First-principles data

When TiTaMo2 (F-43m) is calculated with PET-OMat-S (machine-learned potential), the mean atomic volume is 16.4 A^3/atom.

When tetragonal CaCsH4Rb (I4mm, tetragonal) is calculated with LDA, the calculated VBM–CBM gap is 2.76 eV.

We ran r²SCAN on tetragonal MoNbPd (P4/nmm, tetragonal) ((001) in-plane biaxial strain of -2%) and found that its mean atomic volume is 15.9 A^3/atom.

When hexagonal AsCaCu (P6_3/mmc, hexagonal) is calculated with PET-OMAD-S (machine-learned potential), the C44 is 36.91 GPa, the Poisson's ratio νH in the Hill approximation is 0.224, the longitudinal wave speed cL in a polycrystal is 4.983 km/s, the polycrystalline transverse sound velocity is 2.972 km/s and the Debye temperature derived from elastic moduli is 364.9 K.

When Sc4Fe3RuIn4 (Imm2) is calculated with BEEF-vdW (remark: doubtful: it includes the strain energy of another functional's geometry), the E_f is -0.15 eV/atom.

When tetragonal CCa2La4NSn2 (I4/mmm, tetragonal) is calculated with MS0, the mean atomic volume is 26.4 A^3/atom.

When YTaGe (P4/nmm) is calculated with GGA-PBEsol, the electron-phonon resistivity at 300 K is 59.6 μΩ·cm.

We ran r²SCAN+D3(BJ)-ATM on monoclinic K2S4SnTh (P2/m, monoclinic) and found that its directionally averaged hole effective mass (harmonic mean) is 0.602 m_0.

We ran MVS on trigonal LaO6TaTi (P-31c, trigonal) and found that its calculated Eg (direct) is 4.134 eV.

We ran vdW-DF3-opt1 on trigonal HfNbO6Y (P-31c, trigonal) and found that its mean atomic volume is 13.0 A^3/atom.

We ran GGA-PBEsol on Hf4ZnSnN2 (P-6m2) (remark: without LO-TO splitting) and found that its highest optical phonon frequency at Γ is 541 cm^-1.

We ran r²SCAN on orthorhombic MoTi (Cmm2, orthorhombic) and found that its calculated VBM–CBM gap is 0.00 eV.